formula, symmetry, system, theory, remark, result
AgO₄ScSn, #82, -, SevenNet-l3i5 (machine-learned potential), -, ΔEf -1.74 eV per atom
ordered Mg₀.₅Zn₀.₅O, #141, under uniaxial strain of -1.6% in the [001] direction, DFT (PBEsol), -, energy difference ΔE with respect to the unstrained lattice 1.523 meV atom⁻¹; axial stress under uniaxial loading (tensile positive) -3.133 GPa
LaScSbTe, R3m, -, MS1, -, DOS within ~0.2 eV of EF 0.446 states/eV per atom; average vF 5.698 10⁵ m/s
AlCuO₆Sn₂, #146, -, HSEsol, doubtful, calculated smallest valence-to-conduction band gap at the same k-point 1.201 eV